Simulation summary

## near-interfacial V_O defect with one S atom added, a-SiO₂ on a-InGaZnO₄, at a depth of 1.3 Å in amorphous InGaZnO₄ from interface 1
HISS results
remark: one site in one model; the passivant doesn't stay bonded at the defect; includes a wider rearrangement of the stack; an unsure charge correction; its depth differs with its charge; the same calculation in HSE06 missed its lab check
thermodynamic charge-state transition energy (+6/0) measured from the valence band top of amorphous InGaZnO₄: 2.53 eV

## the reaction Hf(CH3)2(NH3)Cp2* → Hf(CH3)2Cp2* + NH3* on Hf/N-terminated HfN(100)
optB88-vdW//rev-vdW-DF2 results
remark: the same calculation in rev-vdW-DF2 missed its lab check; an adsorbate's ring lies on the surface, and has nearly left its metal; no saddle was found on the path; the top lies below the separated reactants or products
ΔE_max of the proposed path vs. adsorbed reactant: 0.66 eV

## gas-phase reaction MoCp2 + Si(OH)(NH2)3 → MoH(OSi(NH2)3)Cp2, second reactant: a molecular model of a silanol on nitride; surface modeled: silicon nitride
PBE0-D3(BJ)//ωB97X-D3(BJ) results
remark: not checked against measurements
heat of reaction ΔH at 298 K: -87.1 kJ/mol

## luzonite Ga₀.₇₅Al₀.₂₅As, titanium dopant on a gallium site (Ti_Ga), alloy with ordered site occupancies
r²SCAN results
Bader charge on Ti for defect charge state q = +1: 1.57 e
Bader charge on Ti for defect charge state q = 0: 1.47 e
Bader charge on Ti for defect charge state q = -1: 1.28 e

## the gas-phase ligand exchange ScCp2Cl + Al(CH3)3 → Sc(CH3)CpCl + Al(CH3)2Cp
collision-limit rate theory on ωB97M-V//ωB97X-D3(BJ) results
remark: not checked against measurements; no saddle was found, and the real rate may be far lower
log10 of an upper limit on the reaction probability per collision at 100 °C in the high-pressure limit: -19.1
log10 of an upper limit on the reaction probability per collision at 200 °C in the high-pressure limit: -14.9
log10 of an upper limit on the reaction probability per collision at 300 °C in the high-pressure limit: -12.1
log10 of an upper limit on the reaction probability per collision at 400 °C in the high-pressure limit: -10.2

## TaI₅ + GeH₃ → TaI₄ + GeH₃I (abstraction, gas phase)
ωB97X-D3(BJ) results
R_Ta–I (reacting bond in reactant 1): 2.61 angstrom
Mayer's bond order for the reacting tantalum-iodine bond in the first-listed reactant: 1.26
Hirshfeld partial charge on the Ta atom of the first reactant: 0.34 e

## ordered Mg₀.₅Zn₀.₅Se (P-4m2, no. 115), hydrogen dopant on a selenium site (H_Se), ordered compound, μi set to the pure elements
r²SCAN+rVV10 with HSE06 band edges results
remark: not checked against measurements
midgap formation energy: 2.90 eV
preferred defect charge q with the electron chemical potential at mid-gap: 1 e

## baddeleyite (zirconia), defect pair of a chlorine dopant on an oxygen site and an interstitial hydrogen atom (Cl_O–Hᵢ), charge -1, spin 1/2, on the O site with 3 Zr at a mean 2.09 Å, about C1 symmetry, nucleus: Cl with 1 H at 2.42 Å, 4 Zr at 2.44 to 2.85 Å and 3 O at 2.55 to 2.77 Å, part of the defect, 2.47 Å from the atom with the most spin
PBEsol on HSE06 geometries results
remark: the isotropic part lacks core polarization; in a test radical the isotropic part was over 25% off the all-electron value
Fermi contact term for ³⁵Cl: -2.76 MHz
anisotropic ³⁵Cl hyperfine parameter b (A∥ = a + 2b): -0.48 MHz